compound; case; theory; remark; electron affinity (from the bulk band edge, mean of both faces) [eV]
isolated slab with 5 metal-atom layers built from bulk P21/c Hf0.5Zr0.5O2 in the (111) orientation; Hf and Zr in alternate planes, in-plane lattice relaxed, with areas as cut, bare; r2SCAN+rVV10; "not checked against measurements; the k-mesh can miss a band edge"; 2.99
freestanding (100)-oriented antipolar Pbca ZrO2 thin film with a thickness of 6 cation layers; indexed on a 10.1 × 5.3 × 5.1 Å cell, with 1 × (O replaced by 2 Cl) on each face per 27 Å² cell; one-shot HSE06 on r2SCAN+rVV10 orbitals and geometries; "not checked against measurements; the k-mesh can miss a band edge"; 4.21
isolated slab with 8 metal-atom layers built from bulk P21/c HfO2 in the (011) orientation; with 1 HF taken up on each face per 37 Å² cell; r2SCAN+rVV10; "not checked against measurements; sensitive to the arrangement of H; the k-mesh can miss a band edge"; 3.07